DFT results

MoPAs(010) surface (Cmc21), 5.7 Å thick; r2SCAN; nearest-neighbor distance averaged over all atoms: 2.404 angstrom; height difference between the highest and lowest nuclei in the film: 4.771 angstrom; closest atom–atom distance: 2.377 angstrom
ZnMo2Ti3, (101) slab, parent-cubic {310} orientation, thickness of about 9 Å, with replacement of the outermost titanium by vanadium; PBEsol; nearest-neighbor distance averaged over all atoms: 2.539 angstrom; vertical distance between the top and bottom atoms: 7.518 angstrom; distance from a substituted site to the nearest host atom in the film: 2.334 angstrom
MoZrTe4 (Cm), nanosheet, 1L; r²SCAN+rVV10; nearest-neighbor distance averaged over all atoms: 2.782 angstrom; vertical distance between the top and bottom atoms: 3.834 angstrom; cell parameter a: 3.705 angstrom; b-axis length: 6.431 angstrom
MnTlCl3(010) surface (Pnma), 7.5 Å thick; HSE06; nearest-neighbor distance averaged over all atoms: 2.511 angstrom; height difference between the highest and lowest nuclei in the film: 7.010 angstrom; closest atom–atom distance: 2.310 angstrom